Relaxed structures from a DFT study of the gas-phase protolysis Zr(CH3O)2Cl2 + CH3OH → Zr(CH3O)3Cl + HCl

They can include metastable forms and fragments. Learned potentials proposed many of the starting structures.

The reactants' complex (3 C, 2 Cl, 10 H, 3 O and 1 Zr atoms, singlet), relaxed in ωB97X-D3(BJ):
19
pbc="F F F"
Zr -0.622 0.109 -0.034
C 2.503 0.541 -0.229
H 3.019 0.48 -1.202
H 2.369 1.605 0.035
H 3.142 0.068 0.536
O 1.264 -0.12 -0.298
C -1.028 3.292 0.62
H -1.753 3.63 -0.139
H -0.127 3.925 0.558
H -1.478 3.413 1.62
O -0.695 1.95 0.403
Cl -2.106 0.242 -1.949
Cl -1.359 -0.834 2.045
C -0.31 -3.27 -0.092
H -1.048 -3.573 0.666
H -0.125 -4.087 -0.806
H 0.63 -3 0.405
O -0.753 -2.1 -0.791
H -1.522 -2.271 -1.35
